DFT results

According to DFT-PBEsol, zinc-blende GaP (F-43m) (-0.75% biaxial strain in the (001) plane) has a calculated Eg (direct) of 1.860 eV. When unstrained GaP (zincblende, F-43m) is measured, the smallest direct gap is 2.78 eV (300 K, at zone centre).
According to DFT-r2SCAN, NaLi₂Sb (Fm3̄m, No. 225) has a calculated Eg (direct) of 2.486 eV.